Calculated properties

Formula	System	Theory	Remark	Result
wet-chemical oxidation of the Si-C bond in a SiOCH low-k dielectric (Si(OH)₃-CH₃ cluster) by aqueous H₂SO₅	3 extra waters included explicitly, relative to the preassociated etchant at 1 M, multistep oxidation path	ωB97M-V/C-PCM//B3LYP-D4	this method missed its lab check; probably too high, as this functional overestimates saddles with a long O-O bond	Gibbs energy of the second transition state relative to the separated reactants (C-O forms, Si-C breaks, O-O breaks and 2 H transfers, 25 °C) 167.0 kJ/mol
water attack on SiCl(OH)₂-Cl with Si–Cl bond rupture in aqueous media	extra explicit H2O: 3, medium: pure water, mechanism: associative	PBE0-D3(BJ)/SMD//B3LYP-D4	this method missed its lab check; a structure keeps a stray imaginary mode	Gibbs energy of the second transition state relative to the separated reactants (Si-Cl breaks and H transfer, 25 °C) 19.7 kJ/mol
HF-induced Si-Br cleavage in Si(SiH₃)₃-Br (halogen-etched Si cluster model, aqueous)	plus 3 explicit H2O, etchant conc. 1 M, proceeding associatively	ωB97M-V/C-PCM//B3LYP-D4	this method missed its lab check; no saddle was found, so a constrained structure stands in for it	Gibbs energy of the second transition state relative to the separated reactants (Si-Br breaks, 25 °C) 37.0 kJ/mol
the aqueous cleavage of the Si-N bond of Si(NH2)3-NHSi(NH2)3 (a cluster model of silicon nitride) by acid hydrolysis with H3O⁺	3 further explicit waters, etchant at 1 mol/L, associative path	ωB97M-V/SMD//B3LYP-D4	this method missed its lab check; in ωB97M-V/SMD it lies below a neighboring minimum, so is no barrier from that side	Gibbs energy of the second transition state relative to the separated reactants (H transfer, 25 °C) -31.7 kJ/mol; Gibbs energy of the fourth transition state relative to the separated reactants (2 H transfers, 25 °C) -28.0 kJ/mol; Gibbs energy of the fifth transition state relative to the separated reactants (H transfer, 25 °C) -26.7 kJ/mol
the aqueous cleavage of the Si-N bond of Si(NH2)2(OH)-N(SiH3)2 (a cluster model of silicon nitride) by HF2⁻	3 further explicit waters, etchant at 1 mol/L, associative path	LC-ωPBE-D3(BJ)/SMD//B3LYP-D4	this method missed its lab check; in ωB97M-V/SMD it lies below a neighboring minimum, so is no barrier from that side	Gibbs energy of the second transition state relative to the separated reactants (2 H transfers, 25 °C) 23.1 kJ/mol
the aqueous cleavage of the Ge-Si bond of Ge(OSiH3)(SiH3)2-SiH3 (a cluster model of SiGe under its native oxide) by OH⁻	3 further explicit waters, etchant at 1 mol/L, associative path	ωB97M-V/SMD//B3LYP-D4	this method missed its lab check; no saddle was found, so a constrained structure stands in for it	Gibbs energy of the second transition state relative to the separated reactants (Ge-Si breaks, 25 °C) 94.1 kJ/mol
oxidation of the Si–H bond in the SiGe cluster model SiH₂(GeH₃)–H by HO₂⁻ in water	explicit solvation by 3 extra waters, 1 molar etchant, oxidation in more than one elementary step	ωB97M-V/C-PCM//B3LYP-D4	this method missed its lab check; probably too high, as this functional overestimates saddles with a long O-O bond	Gibbs energy of the second transition state relative to the separated reactants (H-O forms, Si-H breaks, O-O breaks and H transfer, 25 °C) 76.0 kJ/mol
aqueous cleavage of the Si-O bond of SiF-O at a corner of the cube Si8O12, whose other corners bear H (a cluster model of SiO2) by water	extra explicit H2O: 3, medium: pure water, mechanism: associative	r²SCAN-D4/SMD//B3LYP-D4	this method missed its lab check; in ωB97M-V/SMD it lies below a neighboring minimum, so is no barrier from that side	Gibbs energy of the second transition state relative to the separated reactants (H transfer, 25 °C) 18.8 kJ/mol
the aqueous cleavage of the Si-N bond of Si(NHSiH3)2(OH)-NHSiH3 (a cluster model of silicon nitride) by water (helped by ethylenediamine)	3 further explicit waters, etchant at 1 mol/L, associative path	ωB97M-V/SMD//B3LYP-D4	this method missed its lab check; in ωB97M-V/SMD it lies below a neighboring minimum, so is no barrier from that side	Gibbs energy of the second transition state relative to the separated reactants (H transfer, 25 °C) 54.7 kJ/mol; Gibbs energy of the fourth transition state relative to the separated reactants (Si-N breaks, 25 °C) 26.1 kJ/mol
Si–N bond cleavage in Si(CH₃)₂(NH₂)-NHSiH₃ (a cluster model of SiCN) by HF in aqueous solution	plus 3 explicit H2O, etchant conc. 1 M, proceeding associatively	ωB97M-V/SMD//B3LYP-D4	this method missed its lab check; in ωB97M-V/SMD it lies below a neighboring minimum, so is no barrier from that side	Gibbs energy of the second transition state relative to the separated reactants (H transfer, 25 °C) 23.2 kJ/mol
hydrolytic cleavage of the silicon–carbon bond in Si(CH₂SiH₃)₂F-CH₂SiH₃ (a molecular model for SiC or SiCO) by liquid water	extra explicit H2O: 3, medium: pure water, mechanism: associative	LC-ωPBE-D3(BJ)/SMD//B3LYP-D4	this method missed its lab check; in ωB97M-V/SMD it lies below a neighboring minimum, so is no barrier from that side	Gibbs energy of the second transition state relative to the separated reactants (H transfer, 25 °C) 109.9 kJ/mol
Si-O scission by HF with H₃PO₄ (aqueous, SiO₂ modeled as the cluster Si(OSiH₃)₂(OH)-OSiH₃)	1 M pre-complexed etchant, +3 explicit H2O, associative route	ωB97M-V/C-PCM//B3LYP-D4	this method missed its lab check; in ωB97M-V/SMD it lies below a neighboring minimum, so is no barrier from that side	Gibbs energy of the second transition state relative to the separated reactants (H transfer, 25 °C) 58.1 kJ/mol
Si-O scission by HF with H₃PO₄ (aqueous, SiO₂ modeled as the cluster Si(OSiH₃)F₂-OSiH₃)	1 M pre-complexed etchant, +3 explicit H2O, associative route	LC-ωPBE-D3(BJ)/SMD//B3LYP-D4	this method missed its lab check; in ωB97M-V/SMD it lies below a neighboring minimum, so is no barrier from that side	Gibbs energy of the second transition state relative to the separated reactants (H transfer, 25 °C) 32.0 kJ/mol
the aqueous cleavage of the Ga-P bond of Ga(OH)2(H2O)-PH2 (a cluster model of GaP) by water (helped by NH3)	3 further explicit waters, etchant at 1 mol/L, hydrolysis	ωB97M-V/C-PCM//B3LYP-D4	this method missed its lab check; in ωB97M-V/SMD it lies below a neighboring minimum, so is no barrier from that side; includes the metal's uptake of water; the metal may hold too few waters	Gibbs energy of the second transition state relative to the separated reactants (Ga-P breaks and H transfer, 25 °C) -3.9 kJ/mol
F⁻-assisted hydrolysis of the Si–O bond in SiF₃-OSi(OH)₃ (SiO₂ cluster model) in aqueous solution	plus 3 explicit H2O, etchant conc. 1 M, proceeding associatively	ωB97M-V/C-PCM//B3LYP-D4	this method missed its lab check; the vibrations don't confirm a saddle	Gibbs energy of the second transition state relative to the separated reactants (Si-O breaks and H transfer, 25 °C) 12.3 kJ/mol
rupture of the B–O linkage in [B(OH)F₂-OSiH₃]⁻, a molecular cluster model of borosilicate glass, on reaction with HF₂⁻ under aqueous conditions	reactants plus 3 explicit H2O, etchant conc. 1 M, dissociative mechanism	ωB97M-V/C-PCM//B3LYP-D4	this method missed its lab check; no saddle was found, so a constrained structure stands in for it; continuum solvation is poor at so high a charge	Gibbs energy of the second transition state relative to the separated reactants (B-F forms, 25 °C) 95.7 kJ/mol
aqueous cleavage of the Si-Si bond of Si(AsH2)(SiH3)(OH)-SiH3 (a cluster model of silicon with arsenic) by water	+3 explicit H2O, pure H2O, direct, no adduct	ωB97M-V/C-PCM//B3LYP-D4	this method missed its lab check; in ωB97M-V/SMD it lies below a neighboring minimum, so is no barrier from that side	Gibbs energy of the second transition state relative to the separated reactants (3 H transfers, 25 °C) 101.4 kJ/mol
aqueous cleavage of the Si-O bond of Si(OSi(OH)3)F2-OSi(OH)3 (a cluster model of SiO2) by HF	plus 3 explicit H2O, etchant conc. 1 M, proceeding associatively	r²SCAN-D4/SMD//B3LYP-D4	this method missed its lab check; in ωB97M-V/SMD it lies below a neighboring minimum, so is no barrier from that side	Gibbs energy of the second transition state relative to the separated reactants (H transfer, 25 °C) 13.8 kJ/mol
aqueous cleavage of the Si-N bond of Si(NHSiH3)2F-NHSiH3 (a cluster model of silicon nitride) by HO2⁻ (keeping its O-O bond)	plus 3 explicit H2O, etchant conc. 1 M, proceeding associatively	PBE0-D3(BJ)/SMD//B3LYP-D4	this method missed its lab check; in ωB97M-V/SMD it lies below a neighboring minimum, so is no barrier from that side	Gibbs energy of the second transition state relative to the separated reactants (H transfer, 25 °C) 19.1 kJ/mol
water attack on Si(OH)F₂-F with Si–F bond rupture in aqueous media	extra explicit H2O: 3, medium: pure water, mechanism: associative	LC-ωPBE-D3(BJ)/SMD//B3LYP-D4	this method missed its lab check; in ωB97M-V/SMD it lies below a neighboring minimum, so is no barrier from that side	Gibbs energy of the second transition state relative to the separated reactants (H transfer, 25 °C) 1.2 kJ/mol
reaction Si(OH)₃-SiH₃ + OH⁻ (Si-Si cleavage, aqueous, Si cluster model)	no further explicit waters, etchant at 1 mol/L, associative path	ωB97M-V/SMD//B3LYP-D4	this method missed its lab check; in ωB97M-V/SMD it lies below a neighboring minimum, so is no barrier from that side; with so few waters the separated reactants lie too high, so the etchant seems too reactive	Gibbs energy of the second transition state relative to the separated reactants (Si-Si breaks, 25 °C) -41.9 kJ/mol
aqueous cleavage of the Si-Si bond of Si(BH3⁻)(SiH3)(OH)-SiH3 (a cluster model of silicon with boron) by HF	3 additional explicit water molecules, 1 M etchant, direct pathway without adduct formation	ωB97M-V/C-PCM//B3LYP-D4	this method missed its lab check; in ωB97M-V/SMD it lies below a neighboring minimum, so is no barrier from that side	Gibbs energy of the second transition state relative to the separated reactants (2 H transfers, 25 °C) 59.4 kJ/mol
aqueous cleavage of the Si-N bond of Si(OH)3-N(SiH3)2 (a cluster model of silicon nitride) by HO2⁻ (keeping its O-O bond)	plus 3 explicit H2O, etchant conc. 1 M, proceeding associatively	LC-ωPBE-D3(BJ)/SMD//B3LYP-D4	this method missed its lab check; in ωB97M-V/SMD it lies below a neighboring minimum, so is no barrier from that side	Gibbs energy of the second transition state relative to the separated reactants (H transfer, 25 °C) 47.6 kJ/mol; Gibbs energy of the third transition state relative to the separated reactants (Si-N breaks, 25 °C) 55.5 kJ/mol
Ga–As bond oxidation in GaCl₂(H₂O)-AsH₂ (GaAs cluster model) by aqueous H₂O₂	explicit solvation by 3 extra waters, 1 molar etchant, oxidation in more than one elementary step	ωB97M-V/SMD//B3LYP-D4	this method missed its lab check; in ωB97M-V/SMD it lies below a neighboring minimum, so is no barrier from that side; includes the metal's uptake of water; the metal may hold too few waters	Gibbs energy of the second transition state relative to the separated reactants (Ga-As breaks, 25 °C) -271.5 kJ/mol
aqueous Ge–Ge hydrolysis of the germanium model cluster GeH(GeH₃)(OH)–GeH₃	+3 explicit H2O, pure H2O, direct, no adduct	r²SCAN-D4/SMD//B3LYP-D4	this method missed its lab check; in ωB97M-V/SMD it lies below a neighboring minimum, so is no barrier from that side	Gibbs energy of the second transition state relative to the separated reactants (H transfer, 25 °C) 113.4 kJ/mol
the aqueous cleavage of the In-Sb bond of In(OH)2(H2O)-SbH2 (a cluster model of InSb) by water	3 further explicit waters, in pure water, hydrolysis	LC-ωPBE-D3(BJ)/SMD//B3LYP-D4	this method missed its lab check; no saddle was found, so a constrained structure stands in for it; includes the metal's uptake of water; the metal may hold too few waters	Gibbs energy of the second transition state relative to the separated reactants (In-Sb breaks, 25 °C) 60.3 kJ/mol
aqueous cleavage of the Si-Si bond of SiH2(OH)-SiH2PH2 (a cluster model of phosphorus-doped silicon) by OH⁻	plus 3 explicit H2O, etchant conc. 1 M, proceeding associatively	PBE0-D3(BJ)/SMD//B3LYP-D4	this method missed its lab check; in ωB97M-V/SMD it lies below a neighboring minimum, so is no barrier from that side	Gibbs energy of the second transition state relative to the separated reactants (Si-Si breaks, 25 °C) 18.2 kJ/mol
the aqueous oxidation of the Si-H bond of Si(SiH3)3-H (a cluster model of silicon) by H2O2 with NH3	3 further explicit waters, etchant at 1 mol/L, its parts already together, multistep oxidation	ωB97M-V/C-PCM//B3LYP-D4	this method missed its lab check; probably too high, as this functional overestimates saddles with a long O-O bond	Gibbs energy of the second transition state relative to the separated reactants (H-O forms, Si-H breaks and O-O breaks, 25 °C) 129.8 kJ/mol
aqueous Si(OSiH₃)₂Cl-OSiH₃ + HF + H₃O⁺ reaction (Si–O cleavage, SiO₂ cluster model)	1 M pre-complexed etchant, +3 explicit H2O, associative route	LC-ωPBE-D3(BJ)/SMD//B3LYP-D4	this method missed its lab check; in ωB97M-V/SMD it lies below a neighboring minimum, so is no barrier from that side	Gibbs energy of the second transition state relative to the separated reactants (H transfer, 25 °C) 54.4 kJ/mol; Gibbs energy of the third transition state relative to the separated reactants (Si-O breaks, 25 °C) 55.8 kJ/mol
cleavage of the Si–Ge bond by aqueous F⁻ in the SiH(GeH₃)(SiH₃)-GeH₃ cluster model of SiGe	plus 3 explicit H2O, etchant conc. 1 M, proceeding associatively	ωB97M-V/SMD//B3LYP-D4	this method missed its lab check; no saddle was found, so a constrained structure stands in for it	Gibbs energy of the second transition state relative to the separated reactants (Si-Ge breaks, 25 °C) 78.8 kJ/mol
Ge-Ge scission by HF₂⁻(aq) (Ge model cluster: Ge(GeH₃)₂F-GeH₃)	plus 3 explicit H2O, etchant conc. 1 M, proceeding associatively	LC-ωPBE-D3(BJ)/SMD//B3LYP-D4	this method missed its lab check; in ωB97M-V/SMD it lies below a neighboring minimum, so is no barrier from that side	Gibbs energy of the second transition state relative to the separated reactants (Ge-F forms, Ge-Ge breaks and H transfer, 25 °C) 145.9 kJ/mol; Gibbs energy of the third transition state relative to the separated reactants (H transfer, 25 °C) 138.4 kJ/mol
the aqueous cleavage of the Si-O bond of Si(OH)2-O in the ring Si(OH)2O(SiH2O) (a cluster model of strained SiO2) by HF	3 further explicit waters, etchant at 1 mol/L, associative path	ωB97M-V/SMD//B3LYP-D4	this method missed its lab check; in ωB97M-V/SMD it lies below a neighboring minimum, so is no barrier from that side	Gibbs energy of the second transition state relative to the separated reactants (Si-O breaks and H transfer, 25 °C) -26.4 kJ/mol